Computed values

V3Mo3Si2 (R32), (10-10) face, 9.7 Å slab by DFT (r2SCAN) -> E_vac − EF 4.15 eV
BaSr4Ca8 (C2/m), (100) face, 12.6 Å slab by DFT (PBEsol) -> E_vac − EF 2.70 eV
Zr4NiCu (I422), (100) face, 9.8 Å slab by hybrid DFT (HSE06) -> E_vac − EF 3.11 eV
La3Pd (Pnma), (100) surface, 3.6 Å film by DFT (r2SCAN) -> E_vac − EF 2.92 eV
Cu5Ge (Cmmm), (100) face, 3.6 Å slab by DFT (PBEsol) -> E_vac − EF 4.54 eV
AsP5, Te-on-P substitution (site 2 of 5) in a sheet, 1 out of 25 by DFT (LDA) (remark: doubtful) -> E_vac − EF 4.40 eV
TaIr5 (Cmmm), (100) face, 7.7 Å slab by hybrid DFT (HSE06) -> E_vac − EF 5.16 eV
Zr2Co2Au (P4/mbm), (100) face, 10.3 Å slab by DFT (LDA) -> E_vac − EF 3.91 eV
Au6Ag5In (Immm), (001) face, 6.1 Å slab by DFT (PBEsol) (remark: doubtful) -> E_vac − EF 4.84 eV
HfSTe (Pm), freestanding sheet, 2L by HSE06+D3(BJ) -> E_vac − EF 5.00 eV
RuRh, film with its surfaces parallel to the (10-11) planes, approximately 9 Å in thickness, {20-21}-oriented in the parent hexagonal frame, platinum in place of the outermost rhodium by hybrid DFT (HSE06) -> E_vac − EF 5.04 eV
Sr3Au2Ge2, film with its surfaces parallel to the (001) planes, ~14 Å thick, indexed on the ordered crystal's axes by rev-vdW-DF2 -> E_vac − EF 3.20 eV
Zr2In (C2/m), (001) face, 6.9 Å slab by DFT (r2SCAN) -> E_vac − EF 3.61 eV
Cu5In (Cmmm), (100) surface, 3.8 Å film by EV93 -> E_vac − EF 3.73 eV
Sr3Pd2Ge4 (C2/m), (110) face, 7.8 Å slab by hybrid DFT (HSE06) -> E_vac − EF 3.35 eV
Ti3B3N (Cmcm), (001) face, 6.0 Å slab by HISS -> E_vac − EF 3.91 eV
Sn3Te (P4/mmm), (110) face, 9.2 Å slab by DFT (LDA) -> E_vac − EF 4.31 eV
Cu2SnCl6, neutral Cu monovacancy in a sheet, cell size N_atoms = 36 by vdW-DF2 (remark: doubtful) -> E_vac − EF 6.53 eV
Ta3Ge2 (P4/mbm), (100) face, 13.6 Å slab by DFT (r2SCAN) -> E_vac − EF 4.40 eV
Ag8Cu (P-1), (001) face, 12.2 Å slab by DFT (PBEsol) -> E_vac − EF 4.28 eV
BaSrGe3 (Cmcm), (001) face, 10.5 Å slab by HISS -> E_vac − EF 2.94 eV
Ti2Ni2Zn3 (R-3m), (10-11) face, 10.7 Å slab by DFT (PBEsol) -> E_vac − EF 3.40 eV
PtAg (P4/nmm), (110) face, 7.9 Å slab by r2SCAN+SOC -> E_vac − EF 4.81 eV
MgPd8 (I4/mmm), (100) surface, 16.5 Å film by DFT (r2SCAN) -> E_vac − EF 4.64 eV
Fe5Ir (Cmmm), (010) face, 8.6 Å slab by hybrid DFT (HSE06) -> E_vac − EF 3.23 eV
ZnIr2Sn2 (P-3m1), (10-11) face, 12.4 Å slab by DFT (LDA) -> E_vac − EF 4.84 eV
Hf2PdGe2 (P4/mbm), (100) face, 9.8 Å slab by hybrid DFT (HSE06) -> E_vac − EF 3.56 eV
HfCrP (Pnma), (001) face, 14.9 Å slab by DFT (PBEsol) -> E_vac − EF 3.96 eV
TaPt2Ni (Pmmn), (100) face, 4.4 Å slab by r2SCAN+rVV10 -> E_vac − EF 5.19 eV
LaZn2In, film with its surfaces parallel to the (001) planes, film thickness ~8 Å, plane indexed on the ordered lattice, Al replacing the outermost In atoms by BEEF-vdW -> E_vac − EF 3.48 eV
MgY2Au (P4/mmm), (110) surface, 10.4 Å film by hybrid DFT (HSE06) -> E_vac − EF 3.62 eV
Ti7Nb3, film with its surfaces parallel to the (100) planes, film thickness ~13 Å, plane indexed on the ordered lattice, Ta replacing the outermost Ti atoms by DFT (PBEsol) -> E_vac − EF 3.95 eV